Formula & Case & Method & Remark & Result \\
\hline
(0001)-oriented crystalline SiO2 (α-quartz) with 9.7 geminal surface hydroxyls per nm² & O atom (bonded to O and Si of the surface) of reacted atomic O (turned into HO2 (with OH from the slab, on Si)), coverage 0.70 per nm² & r2SCAN ΔSCF on r2SCAN+rVV10 geometries & its lab check passed, but had no case like this; other products may be lower; less sure, as electrons probably drifted into a level that the hole pulls down & BE(O 1s) relative to E_vac of the surface prior to adsorption (single-line experimental calibration) 539.18 eV; O 1s BE shift from the substrate signal 1.17 eV; relaxation contribution to the O 1s chemical shift with respect to the substrate peak 0.02 eV \\
hydroxylated m-HfO2(-111) slab with 2.3 singly coordinated and 2.3 bridge-bonded OH groups per nm² of surface & surface O atom (bonded to 3 Hf; 3.2 Å below the surface's top heavy atom; one of 3 alike) & PBEsol ΔSCF on r2SCAN+rVV10 geometries & its lab check passed, but had no case like this & E_B(O 1s) (E_vac = 0, calibrated to one experimental line) 535.33 eV; O 1s BE shift from the substrate signal -0.02 eV \\